Computed values

LDA predicts that monoclinic P21/c HfO₂ doped with 6.25% Ti on the cation sites (clamped to the polar phase's (001) plane at -2% biaxial strain, in its own lowest orientation, one quasi-random Hf30Ti2O64 cell) (remark: not checked against measurements) has a smallest of the three pseudocubic lattice parameters of 4.859 Å, a length of the middle pseudocubic axis of 5.067 Å and a longest pseudocubic lattice constant of 5.276 Å. ωB97M-V//ωB97X-D3(BJ) predicts that gaseous Ir(C2H4) (name: (ethylene)iridium) has a ground-state multiplicity of 2. scalar-relativistic r2SCAN predicts that an isolated pair of neutral Na and Cr atoms (lowest electronic state found, the interaction energy over the bare nuclei's repulsion) (remark: not checked against measurements) has a screening function of the repulsive pair potential at 0.45 Å of 0.0912, a screening function of the repulsive pair potential at 0.5 Å of 0.0733, a screening function of the repulsive pair potential at 0.6 Å of 0.0495, a screening function of the repulsive pair potential at 0.7 Å of 0.0358, a screening function of the repulsive pair potential at 0.8 Å of 0.0272 and a screening function of the repulsive pair potential at 0.9 Å of 0.0205. PBE0-D3(BJ) on r2SCAN+rVV10 geometries predicts that the reaction Si-CH3 + H2 → Si-H + CH4 of one molecule with one Si-CH3 bond in organosilicate glass (SiCOH) with one methyl group to each Si (modelled as Si22C22O33H66) (at one 1.85 Å bond picked for a low transition state, with the attacked Si bonded to 2 O and 2 C, and the leaving C to 3 H and 1 Si at angles of 111°, 111° and 113° to the bond) (remark: barely checked against measurements; the glass is a bond-switching model; other bonds change too; probably about 0.2 eV too low, to judge by coupled cluster on molecules) has a saddle-point energy (isolated molecule + pristine glass taken as zero) of 2.83 eV and an ETS − E(lowest state of the molecule beside the bond) of 2.93 eV. r2SCAN-D4//ωB97X-D3(BJ) predicts that electron ionization of gaseous FeI(CO) with neutral loss of FeI to leave CO⁺ and 2 free electrons (remark: not checked against measurements; a ground state's spin is unsure) has a 0 K thermochemical threshold energy of 16.06 eV. LDA predicts that perovskite GdScO3 ((001) film at +2% biaxial strain, space group P21/m, pseudocubic axes a ≤ b) (remark: not checked against measurements) has an a-axis length of 3.982 Å, a b-axis lattice constant of 3.982 Å, a c of 3.849 Å, a V_cell/Z of 60.94 Å3, a mean metal–anion–metal bridging angle between octahedra of 141.0 ° and a maximum lattice angle deviation from 90° of 3.1 °. r2SCAN+rVV10 gives Ni adatom on free-standing O-doped 1H-WSe₂ monolayer (one upper-face Se replaced by O) (where it lands from above) (remark: this method missed its lab check) an atom height above the monolayer mid-plane of 2.37 Å. RPBE-D3//r2SCAN+rVV10 gives SF₆ adsorbed on the chlorine-terminated Si₀.₅Ge₀.₅(100) surface with a (2×1) dimer reconstruction and a single Cl on each dimer atom (coverage 0.82 per nm², intact) (remark: not checked against measurements; one random arrangement of the alloy) an Ead (negative values indicate attraction to the surface) of -0.12 eV. transition-state theory on optB88-vdW//r2SCAN+rVV10 (no better than guessing on published processes) gives the initial uptake of bis(cyclopentadienyl)ruthenium after the inhibitor acetic acid (100 Pa; a layer with a one-molecule gap in each cell wherever it stays) on uncovered TiN(100) vs. amorphous Si₃N₄ functionalized with NH₂ at 4.3/nm² and NH at 4.3/nm² (precursor at 10 Pa) (remark: r2SCAN+rVV10 missed its lab check on sticking probabilities; first steps on ideal surfaces, not a film's selectivity; one patch of a glass that a learned potential made; the limits are for a further step that takes 1 s or no time; the slab has a lower form; this approach missed its lab check on selectivity; uptake on TiN(100) is rough) a lower bound of log10 of the TiN(100)-to-Si₃N₄ uptake-rate ratio at 150 °C of 23.6 and an upper limit of the base-10 logarithm of the uptake rate on TiN(100) relative to Si₃N₄ at 150 °C of 31.6. r2SCAN+rVV10 predicts that tantalum cluster (n = 6) on a monolayer MoS₂ support (lowest flat-lying form) has a shortest Ta-Ta distance in the cluster of 2.84 Å, a minimum distance to surface S atoms of 2.30 Å, an overall charge state of the cluster from Bader charge analysis of 5.19 e, a Hirshfeld net spin population N↑ − N↓ of the cluster of 0.0 Bohr magnetons and a cluster–support adhesion energy, E_adh (gas-phase cluster fixed in the adsorbed geometry as reference, positive for binding) of 13.53 eV. harmonic transition-state theory on r2SCAN+rVV10//rev-vdW-DF2 predicts that COH* → OH* + C* on Si-terminated tetragonal MoSi₂(112) (remark: the same calculation in rev-vdW-DF2 missed its lab check on barriers; the surface itself rearranges) has a log10(k_rev/s⁻¹) at 300 °C, per site at unit coverages of -7.1. a collision-limit estimate on r2SCAN-D4//PBE0-D3(BJ) gives the gas-phase reaction GaMe2Br → GaMeBr + Me (remark: not checked against measurements) a log₁₀ of the upper-bound high-pressure-limit rate coefficient in s⁻¹ at 200 °C of -13.2, a log₁₀ of the upper-bound high-pressure-limit rate coefficient in s⁻¹ at 300 °C of -7.7 and a log₁₀ of the upper-bound high-pressure-limit rate coefficient in s⁻¹ at 400 °C of -3.8.